GaAlBN3 [P3m1, no. 156], under an applied pressure of 9 GPa
functional: r2SCAN
lattice constant a: 2.929 Å
lattice constant c: 7.221 Å
density: 4.630 g/cm³
mean distance to the nearest neighbour: 1.714 Å
shortest distance from B to its first shell of neighbours: 1.502 Å
longest distance from B to its first shell of neighbours: 1.502 Å

gray selenium (Se), under uniaxial strain of -4.5% in the [1-100] direction, other dimensions fixed
functional: PBE+D3(BJ)
remark: without LO-TO splitting
top optical phonon: 205 cm-1
observed: unstrained Se (trigonal, P3121): highest zone-centre phonon = 237 cm⁻¹ (A1 Raman)

BaLa2CoO5 [P4/mbm, no. 127]
functional: PBE+U
volume: 15.7 Å³/atom

TiSiC2 [P63mc, no. 186]
functional: PBE
mean electron mass: 0.38 m_e

GaVCGe [R3m]
functional: PBEsol
remark: doubtful
lattice constant c: 20.27 Å

BaSrTi2O6 [P4mm], -1% biaxial strain in the (110) plane
functional: PBEsol
lattice constant a: 3.921 Å
lattice constant c: 7.865 Å
density: 5.723 g/cm³
mean distance to the nearest neighbour: 2.081 Å
shortest distance from O to its first shell of neighbours: 1.853 Å
longest distance from O to its first shell of neighbours: 2.000 Å

Ba2SbNbSe6 [P-3m1, no. 164]
functional: r2SCAN
volume: 30.4 Å³/atom

SnMgTe2 [P-6m2]
functional: LDA
calculated band gap: 0.00 eV